Simulation summary

Crystal	Space group	Theory	Result
LaPd<sub>2</sub>Al<sub>5</sub>	Immm, orthorhombic	DFT (r2SCAN)	C<sub>44</sub> 46.9 GPa; C<sub>55</sub> 54.6 GPa; C<sub>66</sub> 69.6 GPa
CaBi<sub>2</sub>O<sub>4</sub>	Imma, orthorhombic	r2SCAN shifted to the HSE06 gap	zero-frequency electronic refractive index 2.37; electronic contribution to the dielectric constant 5.61; refractive index at 589 nm 2.55; optical birefringence (λ → ∞) 0.069; birefringence value (Δn) at λ = 589 nm 0.120; optical absorption edge at 1 μm⁻¹ (direct transitions only) 2.82 eV
CsCuScS<sub>3</sub>	Cmcm, orthorhombic	DFT (r2SCAN)	occupied S 3p band center relative to the Fermi level -2.39 eV
Ir<sub>5</sub>InGa<sub>4</sub>	P4/mmm, tetragonal	DFT (r2SCAN)	calculated E<sub>g</sub> (with SOC) 0.00 eV